compound; space group; functional; result
Nb3Ni5Sb5; Imm2, no. 44; DFT-PBE; formation energy -0.3 eV atom⁻¹
Ca4Ir7Ge6; Im-3m, no. 229; DFT-r2SCAN; calculated band gap 0.0 eV
Ni3CuN; Pm-3m; DFT-PBE; "modulus of rigidity (G) 66 GPa; Young's modulus (Y) 179 GPa"
Cs2KMnCl6; I4/mmm, no. 139; r²SCAN+U+rVV10; average volume per atom 30 Å³/atom
TlAl3Te5; Cmc21, no. 36; DFT-HSE06; calculated Eg^dir 1.82 eV
Y3CHSe2; P63/mmc, no. 194; DD-r²SCANH with spin-orbit coupling; DD-r²SCANH Eg(min. direct) − Eg(fundamental) 0.20 eV
PrRe4Si2; Pnnm, no. 58; DFT-PBE; bulk modulus K 229 GPa
NbFe2P2; I4/mmm, no. 139; DFT-r2SCAN; "crystal density 7.36 g/cm^3; energy above the lowest-energy combination of other phases 205 meV atom⁻¹; atomization energy per atom 4.95 eV atom⁻¹; Fermi-level density of states 0.37 per eV per atom"